{"formula": "P63/mmc Ta4AlC3(0001) on Pbam Bi2Al4O9(100)", "xc": "r2SCAN+rVV10", "remark": "this method failed a lab check: work of separation", "work of separation [J/m²]": 0.51}
{"formula": "InAs (001)/VPt interface", "xc": "DFT (r2SCAN)", "interface energy [J/m²]": 0.89}
{"formula": "Fm-3m MgS(100) on P63/mmc BN(0001)", "xc": "r2SCAN+rVV10 with HSE06 band edges", "valence offset (film less substrate) [eV]": 0.89, "conduction offset (film less substrate) [eV]": -0.80}
{"formula": "Ti3SiC2 on CdS(10-10)", "xc": "r2SCAN with HSE06 band edges", "remark": "this method failed a lab check: a barrier's change between two contacts on one III–V crystal; this method failed a lab check: a barrier's change between two nitrides or other such compounds on Si or Ge", "electron barrier [eV]": 0.04, "hole barrier [eV]": 2.12}
{"formula": "interface between Pd and ZrO₂", "xc": "DFT (r2SCAN)", "remark": "a learned potential made the glass; this method failed a lab check: effective work function on HfO₂", "effective work function [eV]": 4.964}
{"formula": "Pd (001)/CaF₂ (110)", "xc": "r2SCAN+rVV10 with HSE06 band edges", "electron barrier [eV]": 4.84}
{"formula": "I4/mcm Ir3Si(001) on C2/c Ta6S(10-1)", "xc": "r2SCAN+rVV10", "work of separation [J/m²]": 5.26, "shortest distance across [Å]": 2.28, "contact potential [eV]": 1.53}
{"formula": "AgInS₂ (101) [I4̄2d] deposited on RbH (110) [Fm3̄m]", "xc": "r2SCAN+rVV10", "work of separation [J/m²]": 0.71, "shortest distance across [Å]": 1.71, "interface dipole [eV]": 1.95}